DFT results

| Compound | Space group | System | Method | Remark | Result |
|---|---|---|---|---|---|
| Y3PSe2 | - | (10-10) film, about 14 Å thick ({211} on the underlying cubic axes), with In for the outermost Y | PBEsol | - | calculated band gap 0.00 eV |
| tetragonal MnCo₄(1 0 0) slab | I4/m, #87 | slab thickness = 8.2 Å | r2SCAN | - | work function 4.08 eV |
| double perovskite Ba₂YSbO₆ | - | In_Y, 1/4 substitution | SG4 | - | substitution energy 5.35 eV |
| La2ZrRh4Sb3 | P-4m2 | Pb substituting for Sb (5-fold site), 1 in 9 | r2SCAN | - | lattice constant a 4.413 Å; lattice constant c 11.20 Å; mean distance from the doped site to its 5 nearest neighbours 2.716 Å; change in volume per atom 0.624 % |
| rhombohedral TaS₂ (tantalum disulfide) | R3̄m, #166 | - | LDA | - | density of states within about 0.4 eV of the Fermi level 0.457 states/eV per atom |
| orthorhombic YB(1 0 0) slab | Cmcm, #63 | slab thickness = 3.5 Å | PBEsol | doubtful | density of states within about 0.2 eV of the Fermi level 0.640 states/eV per atom |
| orthorhombic Cs₂PdS₂ | Immm, #71 | - | PBEsol | - | transverse speed of sound in a polycrystal 1.714 km/s; elastic Debye temperature 188.0 K |
| orthorhombic ordered BaSe₀.₅Te₀.₅(0 0 1) slab | Pmmn, #59 | slab thickness = 9.6 Å | PBEsol | - | calculated smallest direct gap 1.614 eV |